Computed values

crystal  space group  expt.  functional  remark  formation energy per atom [eV per atom]
Pt4Co2Fe3  C2/m  -  BEEF-vdW  doubtful: it includes the strain energy of another functional's geometry  -0.12
PtSTe  Cm  -  HSE06+D3(BJ)  -  -0.43
ordered InP0.625As0.375  Cm  -  MACE-MPA-0+D3(BJ) (machine-learned potential)  -  -0.18
tetragonal Zn3P2  -  formation enthalpy = -159.1 kJ/mol, or -0.32969 eV/atom (298 K)  r2SCAN  -  -0.27
BaSrCu2Si2  P-3m1  -  SG4  doubtful: it includes the strain energy of another functional's geometry  -0.29
SnHg2GeAsP3  P1  -  r2SCAN  -  0.00
Zr2O  Pnnm  -  r2SCAN  -  -1.97
LaAuZn2Si  Imm2  -  HSE06  doubtful: it includes the strain energy of another functional's geometry  -0.59